dinickel silicide (space group Pnma), Co₂Si-type cell with c > a > b, [010] shear loading on (101), otherwise stress-free
functional: r²SCAN
remark: this method missed its lab check
ideal shear strength (first peak of the true stress): 9.51 GPa
ratio of the ideal strength to the shear modulus: 0.123

iridium dioxide (space group P4₂/mnm), rutile-type structure, shear on (010) along [001], other stresses relaxed
functional: GGA-PBEsol
remark: the same calculation in r2SCAN missed its lab check; another distortion may set in much earlier
ideal shear strength (first peak of the true stress): 36.1 GPa

MoSi2 (space group P6222), C40 structure, in shear on (11-21) along [1-100], other stresses relaxed
functional: RPBE
remark: the same calculation in r2SCAN missed its lab check; treated as a metal, though r2SCAN gives it a small gap
ideal shear strength (first peak of the true stress): 21.0 GPa

CuBe (space group Pm3̄m), fully relaxed (112)[1̄1̄1] shear deformation
functional: r²SCAN
remark: this method missed its lab check; the structure may change to another form before the highest stress
ideal shear strength (first peak of the true stress): 4.63 GPa
ratio of the ideal strength to the shear modulus: 0.087

CoSn (space group P6/mmm), CoSn-type structure, in shear on (0001) along [-12-10], other stresses relaxed
functional: GGA-PBEsol
remark: the same calculation in r2SCAN missed its lab check
ideal shear strength (first peak of the true stress): 12.2 GPa

gallia (space group R3̄c), corundum phase, relaxed shear deformation on the (0001) plane in the [21̄1̄0] direction
functional: r²SCAN
remark: this method missed its lab check
ideal shear strength (first peak of the true stress): 9.81 GPa
ratio of the ideal strength to the shear modulus: 0.114

tungsten (space group Pm3̄n), A15-type, sheared along [100] on the (011) plane, remaining stresses relaxed to zero
functional: RPBE
remark: the same calculation in r2SCAN missed its lab check
ideal shear strength (first peak of the true stress): 19.1 GPa

IrSi (space group Pnma), MnP-type structure, axes b < a < c, in shear on (101) along [010], other stresses relaxed
functional: r²SCAN
remark: this method missed its lab check; in r2SCAN an instability sets in before the peak
ideal shear strength (first peak of the true stress): 11.3 GPa
ratio of the ideal strength to the shear modulus: 0.098

NbN (space group Fm-3m), in shear on (111) along [1-10], other stresses relaxed
functional: RPBE
remark: the same calculation in r2SCAN missed its lab check; in r2SCAN the structure is unstable, or nearly so, even before it's strained; earlier instabilities weren't tested
ideal shear strength (first peak of the true stress): 12.1 GPa